Computed values

[PBE-D4] Zr in MER-type silica with 2 Ge: BE of H2O = 77.2 kJ/mol, BE of CH3CN = 85.5 kJ/mol, ρ = 2.10 g/cm3, pore limiting diameter = 2.1 Å
[DFT (r2SCAN)] As4Cs6LaO16Sc [#13]: ΔH_f = -2.17 eV per atom
[r2SCAN+rVV10] GeMgO6Te [#163], (0001)-oriented surface: electron affinity (semilocal DFT) = 3.61 eV, ionisation potential from a semi-local functional = 7.16 eV
[r2SCAN] Sn-containing Si(001) at +3% strain in equilibrium with a reservoir of As at Δμ = −0.08 eV: chemical potential at which the surface clears = -0.908 eV, mean surface stress ⟨f⟩ = 2.01 N/m, distance in μ from phase coexistence = 0.77 eV, segregation energy E_seg = -0.488 eV
[DFT (r2SCAN)] PdPtRh2 [#160] (remark: the magnetic order is undecided): magnetic moment per atom = 0.00 μ_B/atom
[B3LYP-D3(BJ) saddle energies with OrbMol vibrations in Eyring rates] HF + HCOOH (T = 250 °C, p = 10000 Pa) (remark: the pressure is the additive's, beside 1,000 Pa of HF): additive-assisted fraction of the nitride etch rate = 0.98, log10 etch rate (nitride, nm/min) = -1.11, log₁₀(selectivity for nitride) = 4.51
[r2SCAN+rVV10] Cl4CsTl3 [#107]: atomic volume = 29.6 A^3/atom
[DFT (r2SCAN)] TaMoS4 [Pmma], (100) surface: ionisation energy = 6.24 eV
[r2SCAN+rVV10] CsNbO3 [#148]: ΔH_f = -2.74 eV per atom
[r2SCAN+rVV10] half-Heusler AsCdLi: calculated band gap = 0.45 eV
[HSE (33% exact exchange) defect energies in mass action] SnSe, doped with 10^18.1 cm⁻³ Na, grown at 300 °C with anion share 1: log10 of the free hole concentration p in cm⁻³ = 18.20, thermodynamic supersaturation = -0.138 eV
[DFT-PBE] HO–Si(NH)–NH–Si–SH dimer under +1.5% strain: energy cost of strain and steric crowding = 0.64 eV per dimer